First-principles data

Within DFT-HSE06, Na8GdGa6Ge5O24(CH4)(BH4) (space group P2) is found to have a calculated Eg (direct) of 4.92 eV.

zinc-blende calcium monotelluride was studied in r2SCAN+rVV10, where its calculated Eg (direct) equals 3.45 eV.